Compound; Case; Theory; Result
Ru(Me-amd)2(CO)2 adsorbed on Ru(0001) precovered with 5.0 CH3 per nm²; 1.59 nm² cell, Me-amd: N,N'-dimethylacetamidinate; rev-vdW-DF2; "minimum Ru-Ru bond length between adsorbate and surface 2.75 Å; nearest surface Ru distance from adsorbate N 2.24 Å; nearest surface Ru distance from adsorbate C 2.07 Å; nearest surface Ru distance from adsorbate O 2.15 Å; d_max(Ru-N) within the adsorbate 2.25 Å; d_max(C-N) within the adsorbate 1.48 Å"
Ru(OH)/RuAl(110) with mixed Al/Ru termination; -; rev-vdW-DF2; "minimum Ru-Ru bond length between adsorbate and surface 2.34 Å; nearest surface Al distance from adsorbate Ru 2.62 Å; d(Ru–O) in the adsorbate 1.89 Å; d(O–H) in the adsorbate 0.97 Å"